DFT results

compound, symmetry, case, functional, computed band gap E_g [eV]
ZrCrGe, P-62m, "(10-10) surface, 17.5 Å film", HSE06, 0.00
PdNbSi, "P-62m, hexagonal", -, PBEsol, 0.00